Computed values

C2H5 + O → C2H4 + OH reaction with all species adsorbed on W(110) / harmonic transition-state theory on r²SCAN+rVV10//rev-vdW-DF2 (remark: the same calculation in rev-vdW-DF2 missed its lab check on barriers) / log10 of the site-normalized forward rate constant in s⁻¹ at unit coverages, 200 °C 0.1 / log10 of the site-normalized forward rate constant in s⁻¹ at unit coverages, 300 °C 2.4 / log10 of the site-normalized forward rate constant in s⁻¹ at unit coverages, 400 °C 4.0 / log10 of the reverse rate coefficient in s⁻¹ per surface site at 300 °C, for unit coverages of the reacting species 7.6
dissociation of Ru(CO)2* into Ru(CO)* and CO* on the Ru(0001) surface precovered with CO at 7.9 nm⁻², 1.02 nm² cell / harmonic transition-state theory on rev-vdW-DF2 (remark: this method missed its lab check on clean surfaces' barriers; an adsorbed state may be short-lived; the barrier may be too high, as the path starts above the reactants' lowest state) / log10 kf(200 °C) in s⁻¹ 3.8 / log10 kf(300 °C) in s⁻¹ 5.3 / log10 kf(400 °C) in s⁻¹ 6.4 / log10 of the reverse rate coefficient in s⁻¹ per surface site at 300 °C, for unit coverages of the reacting species 6.2
the reaction Co(Me-amd)* + H* → Co* + HMe-amd* on Si-terminated CoSi2(111), HMe-amd: N,N'-dimethylacetamidine, Me-amd: N,N'-dimethylacetamidinate / harmonic transition-state theory on RPBE//rev-vdW-DF2 (remark: only an estimate, as no saddle converged) / log10 of the site-normalized forward rate constant in s⁻¹ at unit coverages, 200 °C 1.4 / log10 of the site-normalized forward rate constant in s⁻¹ at unit coverages, 300 °C 3.4 / log10 of the site-normalized forward rate constant in s⁻¹ at unit coverages, 400 °C 4.8 / log10 of the reverse rate coefficient in s⁻¹ per surface site at 300 °C, for unit coverages of the reacting species 9.1
elementary step *SiN → *N + *Si on the Al-terminated (100) surface of RuAl / harmonic transition-state theory on rev-vdW-DF2 (remark: this method missed its lab check on barriers) / log10 kf(200 °C) in s⁻¹ -0.7 / log10 kf(300 °C) in s⁻¹ 1.7 / log10 kf(400 °C) in s⁻¹ 3.4 / log10 of the reverse rate coefficient in s⁻¹ per surface site at 300 °C, for unit coverages of the reacting species 3.3